Computed values

| formula | space group | theory | remark | mean density of states in a window of roughly ±0.2 eV centred on E_F [states/eV per atom] | spin polarization near the Fermi level [%] | largest local spin magnetic moment μ_spin [μ_B] |
|---|---|---|---|---|---|---|
| TiNi4 | R-3m | HSE | doubtful: the cell isn't fully relaxed | 0.469 | -6.65 | 0.964 |